Simulation summary

AgTeSe4 (P2/c, no. 13)
functional: hybrid DFT (HSE06)
computed band gap Eg: 0.00 eV

In5AlSb6 (P-4m2), neutral In vacancy (site 1 of 3), 24-atom cell
functional: DFT (LDA)
computed ε(lowest unoccupied) − ε(highest occupied): 0.000 eV

Ti2NbC (C2/m), (100) surface, 9.9 Å film
functional: PET-OMat-S (machine-learned potential)
surface energy: 1.83 J/m²

AlMoTa2N2 (P21/m, no. 11), neutral missing Mo atom, 24-atom supercell, elemental reference states
functional: DFT-PBEsol
defect formation enthalpy ΔHf: 1.85 eV

K3InBr4 (I4/mmm), (100) surface, 13.1 Å film
functional: hybrid DFT (HSE06)
ionisation energy: 5.10 eV

NbSe2Cl2 (P-1), sheet, 1 layer
functional: r2SCAN+D3(BJ)-ATM
computed band gap Eg: 1.39 eV

Sc3Pd12Sb (P4/mmm), neutral Pd vacancy (site 5 of 5), 32-atom cell, from the pure elements
functional: DFT-PBEsol
defect formation enthalpy ΔHf: 1.47 eV

Sc3NiAu2 (P-3m1), (10-10) surface, 12.1 Å film
functional: DFT (r2SCAN)
surface energy: 1.39 J/m²

(100) NiRhP surface (P4/nmm, no. 129), 8.7 Å thick film
functional: HISS
computed band gap Eg: 0.00 eV

GaMg (P-1, no. 2)
functional: DFT (r2SCAN)
DOS within ~0.4 eV of EF: 0.287 states/eV per atom

GaIrYLa, (010)-oriented film, ca. 10 Å thick, in the ordered crystal's own setting, outermost Ga sites occupied by In
functional: HISS+SOC
work function Φ: 2.97 eV

Al4TaSc (F-43m, no. 216), Hf replacing Sc, sublattice concentration 1/4
functional: hybrid DFT (HSE06)
substitution energy E_sub: 0.18 eV

RhPSe (P213, no. 198)
functional: BEEF-vdW
optical absorption threshold at 10 per micron: 1.553 eV
power reflection coefficient at 589 nm: 54.33 %
refractive index at a wavelength of 589 nm: 5.410
extinction coefficient at 589 nm: 2.510
refractive index at a wavelength of 193 nm: 1.128
extinction coefficient at 193 nm: 1.792

Sn4Pd (C2/m, no. 12), Pb replacing Sn (site 3 of 3), sublattice concentration 1/24
functional: vdW-DF3-opt2
DOS within ~0.4 eV of EF: 0.460 states/eV per atom

ZrY5N6 (C2/m, no. 12)
functional: DFT-PBEsol
θD from elastic constants: 647.7 K

Sc6SeS5 (C2/m), (010) surface, 16.5 Å film
functional: DFT (r2SCAN)
⟨dNN⟩: 2.527 Å
distance between the top and bottom atomic planes of the slab: 15.02 Å
closest atom–atom distance: 2.418 Å